First-principles data

| compound | space group | case | theory | surface energy γ [J m-2] |
|---|---|---|---|---|
| Zr4NiCu | #124 | (101) surface plane, 8.0 Å film | PET-OMat-S (machine-learned potential) | 1.58 |
| Pd4In3Al | P4/mmm | (110) surface, 6.6 Å film | DFT (PBEsol) | 1.07 |
| La2PdO2 | #139 | (100) surface plane, 9.9 Å film | DFT (r2SCAN) | 0.89 |
| Ir3Co2 | R-3m | (10-11) surface, 4.6 Å film | DFT (PBEsol) | 3.10 |